Computed values

HSE06 gives tetragonal Hf5TaAg2 (space group P-4m2) (uniaxial [001] strain of -2.4%) a density of states within about 0.2 eV of the Fermi energy of 0.715 states/eV per atom, an E(ε) − E(0) of 8.498 meV per atom and a uniaxial stress (tension positive) of -5.767 GPa. HSE06+D3 predicts that C14H8N2Se3 (space group Pca21) has a conduction-band effective mass of 2.74 mₑ. PET-OMat-S (machine-learned potential) gives trigonal Ni5Bi3In4 (space group P3m1) an average volume per atom of 20.8 Å³/atom. r2SCAN predicts that tetragonal VMoPd8 (space group P4/m) (at the lattice parameters of VMoNi8) has a mean NN distance of 2.476 Å and a mean bond length between the Pd site and its 12 nearest neighbours of 2.502 Å. HSE06 gives tetragonal NaNbWO6 (space group P-42_1m) ((001) plane strained biaxially by +1%) a strain perpendicular to the (001) plane of -0.849 %. r2SCAN gives monoclinic TeSO4 (space group C2/c) (remark: doubtful) a conduction-band effective mass of 2.21 mₑ. rev-vdW-DF2 gives monoclinic Hf2MoSnTe6S2 (space group P2/m) an average volume per atom of 28.2 Å³/atom. HSE06 predicts that tetragonal K3Na2Br5 (space group I4/mmm) (remark: doubtful: it includes the strain energy of another functional's geometry) has a formation energy of -1.82 eV atom⁻¹.